- VAl3 (I4/mmm), D022 structure, in shear on (010) along [100], other stresses relaxed: r²SCAN strain normal to the plane (at 1.4% shear strain) 0.0 %, strain normal to the plane (at 3.5% shear strain) 0.2 %, strain normal to the plane (at 7% shear strain) 0.7 %, strain normal to the plane (at 10.5% shear strain) 1.6 %, strain normal to the plane (at 14% shear strain) 2.8 %, strain normal to the plane (at 17.5% shear strain) 4.3 %
- BAs (F-43m), in shear on (001) along [100], other stresses relaxed: r²SCAN strain normal to the plane (at 38.5% shear strain) 6.8 %, strain normal to the plane (at 40.2% shear strain) 6.7 %, strain normal to the plane (at 42% shear strain) 5.7 %
- SiC (F-43m), in shear on (001) along [100], other stresses relaxed: r²SCAN (remark: past the peak, where the crystal may have given way) strain normal to the plane (at 36.8% shear strain) 13.9 %
- In (I4/mmm, no. 139), body-centred tetragonal structure, in shear on (011) along [11-1], other stresses relaxed: r²SCAN (remark: in r2SCAN the structure is unstable, or nearly so, even before it's strained) strain normal to the plane (at 4.8% shear strain) 0.0 %
- KTaO3 (Pm-3m, no. 221), Pm-3m perovskite, shear plane (001), shear direction [110], all other stresses zero: r²SCAN (remark: past the first instability in r2SCAN) strain normal to the plane (at 7% shear strain) 0.0 %, strain normal to the plane (at 10.5% shear strain) 0.0 %, strain normal to the plane (at 14% shear strain) 0.0 %, strain normal to the plane (at 17.5% shear strain) 0.1 %, strain normal to the plane (at 21% shear strain) 0.3 %, strain normal to the plane (at 24.5% shear strain) 0.5 %
- CeO2 (Fm-3m), fluorite-type structure, in shear on (001) along [100], other stresses relaxed: r²SCAN strain normal to the plane (at 1.4% shear strain) 0.0 %, strain normal to the plane (at 3.5% shear strain) 0.0 %, strain normal to the plane (at 7% shear strain) 0.2 %, strain normal to the plane (at 10.5% shear strain) 0.4 %, strain normal to the plane (at 14% shear strain) 0.7 %, strain normal to the plane (at 17.5% shear strain) 1.2 %
- HfSi2 (Cmcm), C49 structure, axes c < a < b, in shear on (010) along [001], other stresses relaxed: r²SCAN strain normal to the plane (at 19.2% shear strain) 3.2 %, strain normal to the plane (at 21% shear strain) 4.0 %
- ZnTe (F-43m, no. 216), under (111)[11-2] shear, all other stress components relaxed: r²SCAN strain normal to the plane (at 42% shear strain) -1.9 %, strain normal to the plane (at 45.5% shear strain) -2.3 %, strain normal to the plane (at 49% shear strain) -2.6 %, strain normal to the plane (at 52.5% shear strain) -3.0 %, strain normal to the plane (at 56% shear strain) -3.4 %, strain normal to the plane (at 57.8% shear strain) -3.3 %
- GaP (F-43m, no. 216), under (111)[11-2] shear, all other stress components relaxed: r²SCAN strain normal to the plane (at 42% shear strain) -1.7 %, strain normal to the plane (at 45.5% shear strain) -2.2 %, strain normal to the plane (at 49% shear strain) -2.6 %, strain normal to the plane (at 52.5% shear strain) -3.1 %
- Zr (P63/mmc, no. 194), under (10-10)[-12-10] shear, all other stress components relaxed: r²SCAN strain normal to the plane (at 1.4% shear strain) 0.0 %, strain normal to the plane (at 3.5% shear strain) 0.1 %, strain normal to the plane (at 5.2% shear strain) 0.3 %, strain normal to the plane (at 6.1% shear strain) 0.5 %, strain normal to the plane (at 7% shear strain) 0.7 %, strain normal to the plane (at 7.9% shear strain) 0.9 %